Task: estimate the r2SCAN with HSE06 band edges result for the lithium interstitial in rutile HfO2 (P4_2/mnm) (remark: further charges may be stable).
Answer: unpaired-electron count n_unp at a net charge of +1 0.00 and unpaired-electron count n_unp at a net charge of 0 1

Q: What does HSE06 give for the (01-12) surface of Mg2ScCr3S8 (R-3m) (outermost layer a half layer of Mg, subsurface 2 S, from the bulk band edges)?
A: The E_vac − E_CBM is 3.58 eV.